First-principles data

PBE0-D3(BJ)//ωB97X-D3(BJ) run on reaction RuCl(CO)(g) + e⁻ → RuCl(g) + CO⁺(g) + 2e⁻ (remark: not checked against measurements; a ground state's spin is unsure) finished: thermochemical threshold energy at 0 K = 15.99 eV
DFT-r2SCAN run on amorphous In-Ga-Zn oxide (In:Ga:Zn = 2:1:2), Zn atom (bonded to 6 O; 2.67 Å from the defect) at an O vacancy holding two H (charge +2; as one H on metal and a hydroxyl; the missing O was bonded to 3 In and 1 Ga; nearest metals Ga at 1.8 Å, In at 2.3 Å, In at 2.5 Å, In at 2.5 Å and Ga at 3.6 Å) (remark: not checked against measurements; a learned potential made the glass; without the cell's charged background, about 0.2 eV higher per unit of positive charge; with the core hole its sign may differ) finished: initial-state Zn 1s binding-energy shift (relative to its element's mean in the defect-free film) = -0.31 eV, initial-state Zn 1s binding-energy shift (relative to the same atom without the defect) = -0.06 eV